Crystal & System & Theory & Remark & Smallest-magnitude principal value of the ²⁷Al hyperfine tensor [MHz] & ²⁷Al principal hyperfine constant Aii (middle in magnitude) [MHz] & Largest-magnitude principal component of A(²⁷Al) [MHz] \\
\hline
AlN & vanadium at the Al position, charge 0, spin 1, about C3v symmetry, nucleus: Al with 4 N at 1.88 to 1.90 Å, 3.13 Å from the atom with the most spin, mean of 6 alike & HSE06 & the isotropic part lacks core polarization & 6.61 & 6.78 & 9.19 \\